Computed values

When InGa3AlAs5 (space group R3m) is calculated with PET-OMAD-S (machine-learned potential), the shear modulus (Hill average) is 32.70 GPa, the Young's modulus (Hill average) is 83.29 GPa, the elastic constant C11 is 110.3 GPa, the elastic constant C12 is 38.85 GPa, the elastic constant C13 is 32.55 GPa and the elastic constant C33 is 123.0 GPa.